Computed values

r²SCAN predicts that O_i near the a-HfO$_2$/a-SiO$_2$ interface (amorphous HfO$_2$ layer, 5.3 Å away from interface 1, bonded to 2 oxygen when the charge is +2 and to 3 hafnium when it is -2) (remark: one site in one model; a metastable level in HSE06; the glass itself may hold the carrier; the defect moves or rebonds away from this site; the same calculation in HSE06 missed its lab check) has a (-1/-2) charge transition level above the VBM of amorphous HfO$_2$ of 0.60 eV.